When HgTa2O6(110) (space group Pbcn) is calculated with r2SCAN+rVV10 (remark: perhaps lowered by a distortion), the E_surf is 0.95 J/m2.
When PbTi8O3(CO3)15 (space group P1) is calculated with r2SCANh, the total magnetic moment per atom is 0.00 μB/atom.
We ran HSE06 on RhNbO4 (space group I4_1md) and found that its calculated smallest valence-to-conduction band separation at the same k-point is 2.51 eV and its calculated Eg^SOC is 2.51 eV.
We ran r2SCAN on PrAg2Al3 (space group P6/mmm) and found that its ρ_calc is 6.23 g/cm³, its energy relative to competing phases is -12 meV/atom and its DOS at the Fermi level is 0.26 per eV per atom.